Computed values

According to DD-PBE0 on HSE06 geometries, the C(O)–Ca(Zr) complex in monoclinic ZrO₂ (space group P2₁/c) (charge -1, spin 1/2, on the O site with 3 Zr at a mean 2.09 Å, about C1 symmetry, nucleus: Zr with 7 O at 2.05 to 2.27 Å, 3.13 Å from the atom with the most spin) (remark: the isotropic part lacks core polarization) has a b(⁹¹Zr) (axial hf coupling, A∥ = a + 2b) of -2.15 MHz.
At the RPBE on rescaled r²SCAN geometries level, F hopping between interstitial positions in hexagonal Ti₂AlN (space group P6₃/mmc) (remark: not checked against measurements) shows a classical (001) in-plane migration barrier (no ZPE) of 1.05 eV and a migration energy Em within the (001) plane including r2SCAN ZPE of 1.04 eV.
At the r²SCAN level, the Be(Si)–Hᵢ complex in 4H-SiC (space group P6₃mc) (4H polytype, charge -1, on the Si site with 4 C at 1.89 to 1.90 Å, atom: C with 1 Be at 1.79 Å and 3 Si at 1.85 Å, 1.8 Å from the defect) shows a ground-state Bader charge of C of -2.77 e and a Δq_Bader(C) relative to the pristine bulk of -0.04 e.
At the HISS + one-dimensional multiphonon theory with HSE06 coupling level, the P(Si)–Sn(Si) complex in low quartz (SiO₂) (spin magnetic moments of 1 and 0 μB in charge states 0 and -1, respectively, metastable in charge state 0) (remark: one vibration describes it poorly; such values missed their lab check badly, and real capture can be far faster) shows a direct multiphonon electron capture cross-section at 300 K, charge state 0 of 1.2e-17 cm².
At the r²SCAN+rVV10 level, (Mg, Zr) co-doped layered hexagonal GaN with 8.33% Mg and 8.33% Zr on the cation sites, layers held flat (Ga₄₀Mg₄Zr₄N₄₈ SQS supercell, one configuration, coherent with wurtzite (0001) at 0% biaxial strain) shows an effective coordination of Ga atoms of 3.1, a mean bond length of gallium atoms of 1.861 Å, an effective coordination of Mg atoms of 3.5, a mean bond length of magnesium atoms of 1.990 Å, an effective coordination of Zr atoms of 3.9 and a mean bond length of zirconium atoms of 2.032 Å.
At the GGA-PBEsol level, the band of the antisymmetric deformation of CH3 bonded to Si (2 modes per cell) at the reacting site after the step SiH3CH3(g) → SiH3* + CH3* (at two bonded surface atoms (bare Si and bare Si)) on Si(110) covered with hydrogen except at the reacting site (1.3 nm² per periodic cell) (remark: not checked against measurements; the product may have lower forms) shows an infrared intensity per cell for polarization perpendicular to the surface of 1.5 km/mol.
According to HSE06, the Ti(Al)–Hᵢ complex in AlN (charge -2, spin 1, about Cs symmetry, nucleus: Al with 4 N at 1.85 to 1.90 Å, 3.13 Å from the atom with the most spin) (remark: the isotropic part lacks core polarization) has a principal ²⁷Al hyperfine coupling of smallest magnitude of 6.69 MHz, an intermediate-magnitude principal value of the ²⁷Al hyperfine tensor of 7.36 MHz and a largest-magnitude principal value of the ²⁷Al hyperfine tensor of 8.14 MHz.
At the r²SCAN level, the P(Si)–V(O) complex in tetragonal HfSiO₄ (space group I4₁/amd) (charge -1, atom: P with 2 O at 1.65 Å and 1 Si at 2.36 Å, part of the defect) shows a ground-state Bader charge of P of 0.93 e.
According to rev-vdW-DF2//r²SCAN+rVV10, the reaction Zr(hfac)* + F* + Hhfac(g) → Zr(hfac)2* + HF(g) at a top Zr atom (originally bonded to 6 F; already out on the surface, 6.4 Å from its lattice site) on fluorinated monoclinic ZrO2(-111), with 18.0 F per nm² (in a rebuilt form of the surface, 1.33 nm² cell) (remark: not checked against measurements; crowded by its periodic images; the last uptake includes an O atom's return to its site; the surface has many rebuilt forms, and lower ones may exist; the surface is metastable, as it has a lower form) has a reaction energy ΔE for taking up the ligand of -0.59 eV.
At the HSE06 level, an H interstitial near the Al₂O₃/Al₀.₂₅Ga₀.₇₅N(0001) interface (N-face (0001̄) Al₀.₂₅Ga₀.₇₅N/amorphous Al₂O₃ interface 2, 4.6 Å on the a-Al₂O₃ side, bonded to 1 O in charge state +1, to 2 Al in charge state -1) (remark: one site in one model) shows a net spin moment of the cell at charge -1 of 0.00 μB, a closest-neighbor bond length of the H atom, to Al, charge state -1 of 1.753 Å and an IAO partial charge on H (charge state -1) of -0.29 e.
According to ωB97M-V//ωB97X-D3(BJ), the gas-phase abstraction Co(tmeda)Cl2 + OH → Co(CH3N(CH3)CH2CHN(CH3)CH3)Cl2 + H2O (tmeda: tetramethylethylenediamine) (remark: spin-contaminated) has an Eckart tunneling coefficient of the highest-lying transition state at 100 °C of 1.7, an Eckart tunneling coefficient of the highest-lying transition state at 200 °C of 1.4, an Eckart tunneling coefficient of the highest-lying transition state at 300 °C of 1.3 and an Eckart tunneling coefficient of the highest-lying transition state at 400 °C of 1.2.
At the r²SCAN ΔSCF on r²SCAN+rVV10 geometries level, a C atom (in C6H18N3Ti; bonded to 3 H and N; one of 6 alike) of the adsorbed product of the step Ti(NMe2)4 → Ti(NMe2)3* + NMe2* on clean Pt(111) (coverage = 0.94/nm2) (remark: its lab check passed, but had no case like this; the program warned about the relaxation's electronic state; the product may have lower forms) shows an EB(C 1s) (EF = 0, calibrated to one experimental line) of 285.24 eV.
According to r²SCAN+rVV10//rev-vdW-DF2, RuO4 adsorbed on Ru/Si-terminated CsCl-type RuSi(110) precovered with 4.1 N(CH3)2 per nm² (slab cell with a surface area of 0.97 nm²) (remark: the same calculation in rev-vdW-DF2 missed its lab check on clean surfaces; the surface itself rearranges; the layer rearranges into a higher form than its reference, and a lower one may exist; an adsorbed state may be short-lived) has a chemisorption or physisorption energy (negative if bound) of -4.77 eV and a change in adsorption energy relative to the clean surface (positive = weaker binding) of 0.67 eV.
At the BEEF-vdW on rescaled rev-vdW-DF2 geometries level, Pd in place of one Si atom 0.5 Å below the Si/Ti-terminated C54-TiSi2(131) surface (axes a < b < c) (remark: the same calculation in rev-vdW-DF2 missed its lab check on pure metals) shows an E_sub (Pd replacing Si, solid Pd and Si as references) of -0.13 eV and a segregation energy relative to the equivalent site 4.6 Å below the surface (negative if this site is favored) of -1.41 eV.
According to ωB97M-V/SMD//B3LYP-D4, the second TS in the aqueous Zr-O bond-breaking reaction between HF and the Zr(OH)₃-OZr(OH)₃ cluster model of ZrO₂ (no further explicit waters, etchant at 1 mol/L, a path on which the metal first binds the new group; at this point: H transfer) has a Zr-O WBO (bond to leaving group) of 0.47, a partial charge on the central Zr from IAO population analysis of 1.86 e and an IAO atomic charge on the departing O atom of -0.85 e.
According to r²SCAN+rVV10, wurtzite Zn₀.₆₇Mg₀.₃₃O(0001) sandwiched between short-circuited Zr-terminated ZrB₂(0001) electrodes (8 cation layers, ordered alloy with the minority cation in zigzag chains, AlB₂-structure ZrB₂ electrodes strained to the film's in-plane lattice, single domain) (remark: not checked against measurements; an interface reacted) has an out-of-plane strain at the film center relative to bulk with the same in-plane lattice parameters of 0.4 %.
According to rev-vdW-DF2, N,N-dimethylsilylamine adsorbed on clean Re(0001) (molecularly adsorbed at 0.95 per nm²) has a d_min(Si_ads-Re_surf) of 2.48 Å.
At the HSE06 ΔSCF on r²SCAN+rVV10 geometries level, a C atom (in C4H12NSi; bonded to 3 H and N; 2.5 Å above the adsorbate-free surface's top heavy atom) of reacted SiMe2(NMe2)2 (split into C4H12NSi (on Ga and O) and C2H6N (on Ga)) on bare β-Ga2O3(010) (coverage 0.73 per nm²) (remark: its lab check passed, but had no case like this; the surface is metastable, as it has a lower form; other products may be lower) shows a C 1s binding energy (referenced to the vacuum level of the adsorbate-free surface, calibrated to one measured line) of 292.13 eV.
At the r²SCAN ΔSCF on HSE06 geometries level, an O atom (bonded to 2 Si at 1.64 to 1.65 Å with an angle of 141°; 2.0 Å from the defect's centre; at the Si/SiO2 interface at the channel's lower face) at a Si dangling bond (backed by two Si and one O) with added F (charge 0; 0.2 Å into the amorphous SiO2 from the Si/SiO2 interface at the channel's lower face) in a stack of Si(001)/SiO₂/HfO₂ structure with lanthanum incorporated in the gate dielectric (remark: atoms' shifts narrowly missed their lab check; one small model of the interface) shows an O 1s CLS vs. the average BE in the interior of the defect-free a-SiO₂ layer atop the channel of -1.07 eV.
According to ωB97M-V/SMD//B3LYP-D4, F⁻ attack on an InCl₂(H₂O)-NHIn(OH)₂(H₂O) cluster representing InN with In–N bond rupture in aqueous medium (3 additional explicit waters, etchant concentration 1 mol/L, via initial coordination of the entering group to the metal) (remark: this method missed its lab check; the metal has fewer neighbors than in many solids, so may react far more easily than its film; the metal may hold too few waters; ωB97M-V's barriers on metals are below measured ones; forms with a further bridge, which can be much lower, were left out) has a gas-phase electronic energy term in the Gibbs free energy barrier ΔG‡ at 25 °C of 64.5 kJ/mol, a continuum solvation contribution to ΔG‡ at 25 °C of 7.3 kJ/mol, a ZPE correction to the activation free energy at 25 °C of -1.5 kJ/mol, a thermal enthalpy contribution to ΔG‡ at 25 °C of -1.4 kJ/mol and an entropic barrier −TΔS‡ at 25 °C of 1.6 kJ/mol.
At the RPBE//rev-vdW-DF2 level, the overall reaction 4 IrF₆(g) + 10 SiH₄(g) → Ir₄Si₅(s) + 5 SiF₄(g) + 18 H₂(g) + 4 HF(g) (remark: this method missed its lab check, putting depositions too far uphill) shows a ZPE-uncorrected reaction energy (electronic energies only) of -52.86 eV, a free energy change of the reaction at 200 °C, 1 bar of each gas of -59.78 eV, a free energy change of the reaction at 300 °C, 1 bar of each gas of -61.16 eV and a free energy change of the reaction at 400 °C, 1 bar of each gas of -62.58 eV.
At the LAK on r²SCAN geometries level, a Zn atom (bonded to 4 O and 1 H; to 4 O without the defect; 2.03 Å from the defect) at interstitial H (charge -1; as H on metal; nearest metals Zn at 2.0 Å, In at 2.0 Å, Zn at 2.0 Å, Zn at 2.3 Å and Zn at 3.1 Å) in amorphous In-Zn oxide (In:Zn = 2:1) (remark: such values missed their lab check; a learned potential made the glass; it may ionize in a larger cell; usually not the lowest form at this charge) shows a C_Q(⁶⁷Zn) of 27.1 MHz.
According to GGA-PBEsol, a 5-atom Co cluster on bare wurtzite ZnO(10-10) (unreacted with the surface) (remark: the same calculation in r2SCAN+rVV10 missed its lab check; rests on an intact structure that is metastable against reacting with the surface) has an energy change on going from the flat-lying to the heaped or upright form of -0.56 eV.
At the HSE06 on r²SCAN geometries level, an H atom (neighbours Zn at 1.62 Å (which has 3 O), Zn at 1.66 Å (3 O), Zn at 2.02 Å (4 O); nearest O at 2.37 and 2.42 Å) at interstitial H (charge -1; as H on metal; nearest metals Zn at 1.6 Å, Zn at 1.7 Å, Zn at 2.0 Å, Zn at 2.6 Å and Zn at 3.4 Å) in amorphous In-Zn oxide (In:Zn = 1:3) (remark: such values missed their lab check, which had only other elements; a learned potential made the glass; usually not the lowest form at this charge; the sign means little, as η is near 1) shows a C_Q (e²qQ/h) of ²H of 0.060 MHz and a quadrupolar asymmetry parameter ηQ of 0.96.